r2SCAN+rVV10 run on a shorted capacitor of tetragonal (P4mm) BaTiO3 (001) between SrO-ended SrRuO3(001) electrodes, 9 cation planes thick, ending in TiO2, cubic perovskite SrRuO3 strained to fit the film, abrupt single-domain model, polarity named as it started, at the interface that the polarization points away from (remark: not checked against measurements; the film lost most of its polarization as it relaxed) finished: N_contacts/A for Ti(film)–O(electrode) = 6.4 per nm², shortest contact distance between film Ti and electrode O atoms = 1.91 Å, average length of interfacial contacts between Ti atoms of the film and O atoms of the electrode = 1.91 Å, N_contacts/A for O(film)–Sr(electrode) = 25.4 per nm², shortest contact distance between film O and electrode Sr atoms = 2.73 Å, average length of interfacial contacts between O atoms of the film and Sr atoms of the electrode = 2.73 Å
r2SCAN+rVV10 run on a shorted capacitor of tetragonal (P4mm) PbTiO3 (001) between SrO-ended SrRuO3(001) electrodes, 21 cation planes thick, ending in TiO2, cubic perovskite SrRuO3 strained to fit the film, abrupt single-domain model, at the interface that the polarization points toward (remark: not checked against measurements) finished: N_contacts/A for Ti(film)–O(electrode) = 6.6 per nm², shortest contact distance between film Ti and electrode O atoms = 1.82 Å, average length of interfacial contacts between Ti atoms of the film and O atoms of the electrode = 1.82 Å, N_contacts/A for O(film)–Sr(electrode) = 26.6 per nm², shortest contact distance between film O and electrode Sr atoms = 2.93 Å, average length of interfacial contacts between O atoms of the film and Sr atoms of the electrode = 2.93 Å
r2SCAN+rVV10 run on tetragonal (P4mm) BaTiO3(001) sandwiched between LaO-terminated LaNiO3(001) electrodes under short-circuit conditions, 17 cation planes thick, ending in TiO2, cubic perovskite LaNiO3 strained to fit the film, abrupt single-domain model, at the interface that the polarization points away from (remark: not checked against measurements) finished: N_contacts/A for Ti(film)–O(electrode) = 6.4 per nm², shortest contact distance between film Ti and electrode O atoms = 1.91 Å, average length of interfacial contacts between Ti atoms of the film and O atoms of the electrode = 1.91 Å, N_contacts/A for O(film)–La(electrode) = 25.4 per nm², shortest contact distance between film O and electrode La atoms = 2.78 Å, average length of interfacial contacts between O atoms of the film and La atoms of the electrode = 2.78 Å
r2SCAN+rVV10 run on tetragonal (P4mm) BaTiO3(001) sandwiched between SrO-terminated SrVO3(001) electrodes under short-circuit conditions, 17 cation planes thick, ending in TiO2, cubic perovskite SrVO3 strained to fit the film, abrupt single-domain model, at the interface that the polarization points away from (remark: not checked against measurements) finished: N_contacts/A for Ti(film)–O(electrode) = 6.4 per nm², shortest contact distance between film Ti and electrode O atoms = 2.03 Å, average length of interfacial contacts between Ti atoms of the film and O atoms of the electrode = 2.03 Å, N_contacts/A for O(film)–Sr(electrode) = 25.4 per nm², shortest contact distance between film O and electrode Sr atoms = 2.69 Å, average length of interfacial contacts between O atoms of the film and Sr atoms of the electrode = 2.69 Å